Simulation summary

With PBE+U, we obtain for Ga9Gd2Ru3 (Cmcm, no. 63) a lattice constant a of 12.96 Å, a lattice constant b of 7.598 Å and a lattice constant c of 9.779 Å. With DFT (PBEsol), we obtain for Ge3Si7 (R3m) (+1% biaxial strain in the (0001) plane) a lattice constant a of 3.928 Å, a lattice constant c of 47.41 Å, a density of 3.260 g/cm³, a mean distance to the nearest neighbour of 2.374 Å, a shortest distance from Ge to its first shell of neighbours of 2.399 Å and a longest distance from Ge to its first shell of neighbours of 2.451 Å. Calculations on N3NbTaTi (Imm2, no. 44) (-0.5% [010] uniaxial strain) with DFT (r2SCAN) yield a lattice constant a of 3.062 Å, a lattice constant b of 4.323 Å, a lattice constant c of 9.355 Å, a density of 9.755 g/cm³, a mean distance to the nearest neighbour of 2.134 Å and a shortest distance from Ti to its first shell of neighbours of 2.066 Å. With DFT (r2SCAN), we obtain for GePdPt3Si3 (Pm, no. 6) ((010)-plane biaxial strain: +0.5%) a lattice constant a of 5.688 Å, a lattice constant b of 3.579 Å, a lattice constant c of 6.071 Å, a density of 11.40 g/cm³, a mean distance to the nearest neighbour of 2.433 Å and a shortest distance from Pd to its first shell of neighbours of 2.464 Å. Calculations on InGa2P2As (Imm2) with DFT (PBE) yield a lattice constant a of 4.032 Å, a lattice constant b of 12.18 Å, a lattice constant c of 5.743 Å, a density of 4.606 g/cm³ and a mean distance to the nearest neighbour of 2.435 Å. Calculations on S2Se3Sn5 (R-3m, no. 166) with DFT (PBE) yield a lattice constant a of 4.224 Å, a lattice constant c of 51.71 Å, a density of 5.577 g/cm³ and a mean distance to the nearest neighbour of 2.979 Å. Calculations on O2SSrZr (P4/mmm, no. 123) with DFT (PBEsol) yield a lattice constant a of 4.135 Å, a lattice constant c of 5.119 Å, a density of 4.608 g/cm³ and a mean distance to the nearest neighbour of 2.337 Å. With DFT (PBE), we obtain for GeSi3Ti3V (Pm, no. 6) a lattice constant a of 4.996 Å, a lattice constant b of 3.614 Å, a lattice constant c of 7.016 Å, a density of 4.916 g/cm³, a mean distance to the nearest neighbour of 2.484 Å and a β of the conventional cell of 110.5 °.